DFT results

| formula | space group | case | functional | vibrational energy ħω of Br in the fixed host (lowest of three modes) [meV] | vibrational energy ħω of Br in the fixed host (middle of three modes) [meV] | vibrational energy ħω of Br in the fixed host (highest of three modes) [meV] |
|---|---|---|---|---|---|---|
| orthorhombic IrSi | #62 | bound Br–vacancy pair, with the vacancy on the Ir site,, Br next to 6 Si and 1 Ir | r2SCAN | 22 | 24 | 27 |
| tetragonal TiAl<sub>3</sub> | #139 | bound Br–vacancy pair, with the vacancy on the Al site,, the lowest of the inequivalent Al sites, Br next to 4 Ti and 8 Al | r2SCAN | 18 | 20 | 20 |